Si(110), with one H on each top Si atom versus amorphous SiO2 with 4.1 OH per nm², initial uptake of SiCl4 with no inhibitor, precursor pressure at the surface 10 Pa by transition-state theory on rev-vdW-DF2//r2SCAN+rVV10 (no better than guessing on published processes) (remark: this method missed its lab check on sticking probabilities; first steps on ideal surfaces, not a film's selectivity; one patch of a glass that a learned potential made; the limits are for a further step that takes 1 s or no time; the reference surface relaxed to a lower form; the slab has a lower form; this approach missed its lab check on selectivity) => lower limit of log10 of the uptake rate on H-terminated Si(110) over that on SiO2 (400 °C) -12.4, lower limit of log10 of the uptake rate on H-terminated Si(110) over that on SiO2 (500 °C) -10.7, lower limit of log10 of the uptake rate on H-terminated Si(110) over that on SiO2 (600 °C) -9.3, upper limit of log10 of the uptake rate on H-terminated Si(110) over that on SiO2 (400 °C) -6.5, upper limit of log10 of the uptake rate on H-terminated Si(110) over that on SiO2 (500 °C) -5.6, upper limit of log10 of the uptake rate on H-terminated Si(110) over that on SiO2 (600 °C) -4.9